## amorphous Al₃O₃N network, reaction Al-O + H2 → Al-H + H-O of one molecule with one Al-O bond, at one 1.9 Å bond picked for a low transition state, with the attacked Al bonded to 5 O, and the leaving O to 3 Al at angles of 122° and 145° to the bond, in the product
r2SCAN+rVV10 results
remark: a learned potential made the glass; the molecule falls apart with no barrier
separation between the Al under attack and the departing O: 2.96 angstrom
distance from the molecule-derived attacking H to the attacked Al site: 1.61 angstrom
H(attacking)–H(transferred) distance: 1.18 angstrom
leaving O–transferred H separation: 1.03 angstrom